DFT results

AlGa₅P₂As₄ (R3), +1.2% [1-100] uniaxial strain by r²SCAN -> theoretical VBM–CBM gap 1.2 eV
CsP₃ (I4/mcm) by HSE06 -> theoretical VBM–CBM gap 2.0 eV
PbZn3Te4 (P-43m) by optB88-vdW -> theoretical VBM–CBM gap 0.0 eV
VZrB₄ (P6/mmm) by AM05 -> theoretical VBM–CBM gap 0.0 eV